DFT results

* KFeSiO<sub>4</sub> [Pna2<sub>1</sub>]: r2SCAN+U+rVV10 formation energy -2.41 eV/atom